Computed values

(110)-oriented tetragonal ordered Hf0.5Zr0.5O2 surface (space group I4_1/a), 5.4 Å thick
functional: WC
remark: doubtful: it includes the strain energy of another functional's geometry
surface energy: 1.86 J m-2